Compound	Space group	Functional	Remark	Aggregate shear-wave velocity V_S [km s⁻¹]	Debye temperature Θ_D from the average sound velocity [K]
monoclinic Cs₂KAc₃Te₆	C2/m	PET-MAD-S 1.6 (machine-learned potential)	-	1.619	151.4
monoclinic InGaS₂Te	Cc	PET-MAD-S 1.6 (machine-learned potential)	-	1.909	205.3
tetragonal Al₅PAs₄	I4̄m2	DFT (PBEsol)	-	3.430	403.5
monoclinic InGa₃NAs₃	Pm	hybrid DFT (HSE06)	-	2.853	344.0
monoclinic Ba₄SrAu₂S₇O	Cm	MACE-MPA-0 (machine-learned potential)	-	1.730	192.0
monoclinic YIn₅Bi₂O₁₄	C2/m	DFT (PBEsol)	-	2.815	400.1
monoclinic CaMg₇SeSTe₆	Pm	DFT (PBEsol)	-	1.664	176.5
tetragonal NbV₅Ir₂	P4̄m2	PET-MAD-S 1.6 (machine-learned potential)	-	3.228	442.0
cubic Ti₄Pt₄Si₃Ge	P4̄3m	PET-OMAD-S (machine-learned potential)	-	2.670	348.1
trigonal InAl₃P₃Sb	P3m1	hybrid DFT (HSE06)	-	3.340	384.6
Al7P2As2Sb3	R3m	DFT (PBEsol)	-	3.086	351.2
monoclinic AgHg₂InSe₂S₂	Cm	PET-OMat-S (machine-learned potential)	-	1.493	164.6
rhombohedral CdCo₃O₄	R3̄m	DFT (PBEsol)	not the ground state	1.853	291.5
Zn4CdS3Te2	P1	Stillinger-Weber (force field)	-	2.563	295.3
CsRbLi4AsP	Pmm2	rVV10+SOC	-	2.035	229.8
monoclinic Y₆CrIn₂N₃	C2/m	MACE-MPA-0 (machine-learned potential)	-	2.729	329.0